Computed values

Q: What does PBE0-D3(BJ) give for gaseous [MoOCl4]2?
A: The interatomic distance between the central molybdenum atom and the oxygen atom of the ligand is 1.632 angstrom, the shortest center-to-ligand Mo-Cl distance is 2.273 angstrom, the longest Mo–Cl distance from central atom to ligand is 3.109 angstrom, the intrinsic atomic orbital (IAO) charge of the central Mo atom is 1.43 e, the Bader charge of the central Mo atom is 2.43 e and the M···M distance (M = central atom) is 4.300 angstrom.

Task: estimate the ωB97X-D3(BJ) result for the gas-phase proton-transfer reaction MoOCl4 + HCOOH → MoO(HCOO)Cl3 + HCl.
Answer: Mo-O bond length in the first product (bond formed by the reaction) 2.04 angstrom, Mo-O Mayer BO (bond formed, product 1) 1.02, charge on Mo in the first product from Hirshfeld population analysis 0.86 e, d(H–Cl) of the new bond in the second product 1.28 angstrom and MBO of the newly formed H–Cl bond in product 2 0.99

Q: What does ωB97X-D3(BJ) give for gaseous Mo(O2CH)2 (name: bis(formato)molybdenum)?
A: The r(Mo-O) (center to ligand) is 2.167 angstrom, the smallest O–Mo–O bond angle is 61 ° and the largest ∠O–Mo–O is 180 °.

Q: What does ωB97X-D3(BJ) give for the gas-phase protolysis MoO2Br2 + H2O2 → MoO2(OOH)Br + HBr?
A: The Mo-O bond length in the first product (bond formed by the reaction) is 1.92 angstrom, the Mo-O Mayer BO (bond formed, product 1) is 1.05, the charge on Mo in the first product from Hirshfeld population analysis is 0.89 e, the d(H–Br) of the new bond in the second product is 1.42 angstrom and the MBO of the newly formed H–Br bond in product 2 is 0.99.

Task: estimate the ωB97X-D3(BJ) result for the product complex of the gas-phase silylation MoO2(acac)2 + SiH4 → MoO2(SiH3)(acac) + Hacac (singlet; Hacac: acetylacetone (enol), acac: acetylacetonate).
Answer: d(Mo–O) for the bond broken by the reaction 2.43 angstrom, MBO of the Mo–O bond that breaks in the reaction 0.16, d(H–Si) for the bond broken by the reaction 3.47 angstrom, MBO of the H–Si bond that breaks in the reaction 0.00, Mo–Si separation for the bond created by the reaction 2.56 angstrom and Mayer bond index of the Mo-Si bond that the reaction creates 0.94

Task: estimate the PBE0-D3(BJ) result for gaseous MoO2.
Answer: interatomic distance between the central molybdenum atom and the oxygen atom of the ligand 1.682 angstrom, intrinsic atomic orbital (IAO) charge of the central Mo atom 1.17 e and Bader charge of the central Mo atom 1.72 e

Q: What does ωB97X-D3(BJ) give for gaseous MoOBr3 (name: tribromooxomolybdenum)?
A: The R_Mo–O is 1.637 angstrom, the r(Mo-Br) (center to ligand) is 2.382 angstrom, the smallest Br–Mo–Br bond angle is 103 °, the largest ∠Br–Mo–Br is 116 °, the minimum Br-Mo-O angle is 104 ° and the maximum Br-Mo-O angle is 115 °.

Q: What does B3LYP-D4/C-PCM give for the second transition state of Mo-O bond breaking during aqueous etching of MoO3 with H3PO4 (modeled by the MoO2(OH)-OMoO2OH cluster) (3 further explicit waters, etchant at 1 mol/L, a path on which the metal first binds the new group; at this point: Mo-O breaks)?
A: The d(Mo–O) for the bond to the leaving group is 2.964 angstrom and the unsigned wavenumber of the imaginary mode is 86 cm-1.

Task: estimate the ωB97X-D3(BJ) result for gaseous MoOCl(NEtMe)⁻ (doublet, anion of: chloro(ethylmethylamido)oxomolybdenum).
Answer: R_Mo–O 1.679 angstrom, R_Mo–Cl 2.363 angstrom, R_Mo–N 2.002 angstrom, chlorine–molybdenum–nitrogen angle 115 °, chlorine–molybdenum–oxygen angle 121 ° and nitrogen–molybdenum–oxygen angle 124 °

Q: What does ωB97X-D3(BJ) give for the gas-phase reaction MoOF4 + HOSiH2OSiH2OH → MoO(OSiH2OSiH2OH)F3 + HF (second reactant: a molecular model of a pair of neighbouring silanols; surface modeled: silica) (remark: the new group bends back onto the metal, which a surface may not allow)?
A: The Mo-O bond length in the first product (bond formed by the reaction) is 1.85 angstrom, the Mo-O Mayer BO (bond formed, product 1) is 0.96, the H-O bond length in the first product (bond formed by the reaction) is 0.97 angstrom, the H-O Mayer BO (bond formed, product 1) is 0.92 and the charge on Mo in the first product from Hirshfeld population analysis is 1.05 e.

Q: What does ωB97X-D3(BJ) give for gaseous MoOClBr⁻ (doublet, anion of: bromochlorooxomolybdenum)?
A: The R_Mo–O is 1.657 angstrom, the R_Mo–Cl is 2.341 angstrom, the R_Mo–Br is 2.484 angstrom, the bromine–molybdenum–chlorine angle is 123 °, the bromine–molybdenum–oxygen angle is 118 ° and the chlorine–molybdenum–oxygen angle is 120 °.

Q: What does ωB97X-D3(BJ) give for the product complex of the gas-phase ligand exchange MoO2(acac)2 + Si2H6 → MoH(O)2(acac) + CH3C(O)CHC(CH3)OSiH2SiH3 (singlet; acac: acetylacetonate)?
A: The d(Mo–O) for the bond broken by the reaction is 4.32 angstrom, the MBO of the Mo–O bond that breaks in the reaction is 0.00, the d(Si–H) for the bond broken by the reaction is 5.71 angstrom, the MBO of the Si–H bond that breaks in the reaction is 0.00, the Mo–H separation for the bond created by the reaction is 1.70 angstrom and the Mayer bond index of the Mo-H bond that the reaction creates is 0.92.

Task: estimate the PBE0-D3(BJ) result for gaseous MoO2(NEt2)2.
Answer: interatomic distance between the central molybdenum atom and the oxygen atom of the ligand 1.692 angstrom, interatomic distance between the central molybdenum atom and the nitrogen atom of the ligand 1.930 angstrom, intrinsic atomic orbital (IAO) charge of the central Mo atom 1.66 e and Bader charge of the central Mo atom 2.54 e

Task: estimate the B3LYP-D4/C-PCM result for the reaction intermediate for cleavage of the Mo–O bond in MoO2(OH)-OMoO2OH (MoO3 cluster model) by H3PO4 in aqueous solution (3 further explicit waters, etchant at 1 mol/L, a path on which the metal first binds the new group; at this point: with the bond whole and a new group other than water on the metal).
Answer: d(Mo–O) for the bond to the leaving group 1.841 angstrom

Task: estimate the ωB97X-D3(BJ) result for gaseous Mo(O)H (name: hydridooxomolybdenum).
Answer: R_Mo–O 1.659 angstrom, R_Mo–H 1.744 angstrom and hydrogen–molybdenum–oxygen angle 120 °

Task: estimate the B3LYP-D4/C-PCM result for the third transition state for Mo–O bond cleavage in MoO2(OH)-OMoO2OH (MoO3 cluster model) by HCl in water (3 further explicit waters, etchant at 1 mol/L, its parts already together, a path on which the metal first binds the new group; at this point: Mo-O breaks).
Answer: d(Mo–O) for the bond to the leaving group 3.017 angstrom and unsigned wavenumber of the imaginary mode 82 cm-1

Q: What does ωB97X-D3(BJ) give for gaseous MoOBr4⁻ (doublet, anion of: tetrabromooxomolybdenum)?
A: The R_Mo–O is 1.633 angstrom, the r(Mo-Br) (center to ligand) is 2.492 angstrom, the smallest Br–Mo–Br bond angle is 86 °, the largest ∠Br–Mo–Br is 149 ° and the bromine–molybdenum–oxygen angle is 105 °.

Task: estimate the ωB97X-D3(BJ) result for the gas-phase reaction MoO2Br2 + Si(OCH3)(OSiH3)3 → MoO2(CH3O)Br + SiBr(OSiH3)3 (second reactant: a molecular model of a methoxy group; surface modeled: silica).
Answer: Mo-O bond length in the first product (bond formed by the reaction) 1.84 angstrom, Mo-O Mayer BO (bond formed, product 1) 0.95, charge on Mo in the first product from Hirshfeld population analysis 0.91 e, d(Si–Br) of the new bond in the second product 2.22 angstrom, MBO of the newly formed Si–Br bond in product 2 1.08 and Hirshfeld atomic charge of silicon at the reaction centre in the second product 0.55 e

Task: estimate the ωB97X-D3(BJ) result for gaseous MoO(NMe2)⁺ (triplet, cation of: (dimethylamido)oxomolybdenum).
Answer: R_Mo–O 1.635 angstrom, R_Mo–N 1.878 angstrom and nitrogen–molybdenum–oxygen angle 127 °

Task: estimate the ωB97X-D3(BJ) result for the gas-phase protolysis MoH2Cp2 + HCOOH → MoH(HCOO)Cp2 + H2.
Answer: Mo-O bond length in the first product (bond formed by the reaction) 2.12 angstrom, Mo-O Mayer BO (bond formed, product 1) 0.61, charge on Mo in the first product from Hirshfeld population analysis 0.49 e, d(H–H) of the new bond in the second product 0.76 angstrom and MBO of the newly formed H–H bond in the second product 1.00

Q: What does B3LYP-D4/C-PCM give for the intermediate in the aqueous cleavage of the Mo-O bond of MoO2(OH)-OMoO2OH (a cluster model of MoO3) by NH2OH (by its O) (3 further explicit waters, etchant at 1 mol/L, a path on which the metal first binds the new group; at this point: with the bond whole and a new group other than water on the metal)?
A: The d(Mo–O) for the bond to the leaving group is 1.878 angstrom.

Q: What does ωB97X-D3(BJ) give for gaseous Mo(O)MeCl⁺ (doublet, cation of: chloro(methyl)oxomolybdenum)?
A: The R_Mo–O is 1.617 angstrom, the R_Mo–C is 2.022 angstrom, the R_Mo–Cl is 2.180 angstrom, the carbon–molybdenum–chlorine angle is 109 °, the carbon–molybdenum–oxygen angle is 105 ° and the chlorine–molybdenum–oxygen angle is 112 °.

Q: What does PBE0-D3(BJ) give for gaseous MoO2HCl?
A: The interatomic distance between the central molybdenum atom and the oxygen atom of the ligand is 1.662 angstrom, the interatomic distance between the central molybdenum atom and the hydrogen atom of the ligand is 1.708 angstrom, the interatomic distance between the central molybdenum atom and the chlorine atom of the ligand is 2.247 angstrom, the intrinsic atomic orbital (IAO) charge of the central Mo atom is 1.51 e and the Bader charge of the central Mo atom is 2.37 e.

Task: estimate the ωB97X-D3(BJ) result for the gas-phase reaction MoO2Br2 + HOSiH2OSiH2OH → MoO2(OSiH2OSiH2OH)Br + HBr (second reactant: a molecular model of a pair of neighbouring silanols; surface modeled: silica) (remark: the new group bends back onto the metal, which a surface may not allow).
Answer: Mo-O bond length in the first product (bond formed by the reaction) 1.87 angstrom, Mo-O Mayer BO (bond formed, product 1) 0.84 and charge on Mo in the first product from Hirshfeld population analysis 0.92 e